ωB97M-V//r2SCAN+rVV10 gives RuCp2 adsorbed on dried amorphous SiO2, with strained, exposed Si and 1.4 free OH per nm² (associative (non-dissociative) adsorption at 0.69 nm⁻²) (remark: the same calculation in r2SCAN+rVV10 missed its lab check; one small patch, and a learned potential made the glass; the surface is metastable, as it has a lower form) an adsorption energy (negative if bound) of -0.87 eV.

PBE0-D3(BJ) gives the gas-phase reaction Bi(SiH3)3 → Bi(SiH3)2 + SiH3 a Bi-Si distance to the leaving ligand in the reactant of 2.650 Å, a total Wiberg-Mayer bond order to the leaving ligand of 0.99, a relaxed force constant of the bond that breaks of 125 N/m, a Bader charge on the leaving ligand in the reactant of 0.02 e and an electronic dissociation energy to unrelaxed fragments of 242 kJ/mol.